the reaction MoOI3* → MoI3* + O* on Mo(110) was studied in rev-vdW-DF2 (remark: this method missed its lab check; further bonds break past the saddle), where its activation barrier from the adsorbed reactant equals 0.07 eV.

the reaction Ru(EtCp)2* → Ru(cyclo[C(CHCH3)CHCHCHCH])(EtCp)* + H* on Ru(0001) precovered with 7.5 O per nm² (1.59 nm² cell) was studied in optB88-vdW//rev-vdW-DF2 (remark: the same calculation in rev-vdW-DF2 missed its lab check on clean surfaces' barriers; the barrier may be too high, as the path starts above the reactants' lowest state), where its activation barrier from the adsorbed reactant equals 0.89 eV and its energy of the transition state less that on the clean surface, both relative to the gas equals 0.41 eV.